Computed values

When Ga(OH)<sub>2</sub>(H<sub>2</sub>O)–PH<sub>2</sub> + H2O (aqueous Ga–P cleavage, GaP cluster model) (6 further explicit waters, in pure water, hydrolysis) is calculated with ωB97M-V/SMD//B3LYP-D4 (remark: this method missed its lab check; includes the metal's uptake of water; the metal may hold too few waters), the ΔG(separated reactants → intermediate) at 25 °C (bond intact, no new groups on the metal other than aqua ligands) is -2.8 kJ/mol. When the cleavage of the Ge–O bond of Ge(OH)<sub>3</sub>-OH by F⁻ in water (3 further explicit waters, etchant at 1 mol/L, associative path) is calculated with r2SCAN-D4/SMD//B3LYP-D4 (remark: this method missed its lab check), the Gibbs free energy of the intermediate (adduct) relative to the separated reactants at 25 °C is 2.9 kJ/mol, the Gibbs energy change from the separated reactants to transition state 2 (Ge–O bond scission accompanied by 2 hydrogen transfers) at 25 °C is 54.3 kJ/mol and the Gibbs energy ΔG of the post-reactive complex relative to the reactants at infinite separation (25 °C) is 32.5 kJ/mol.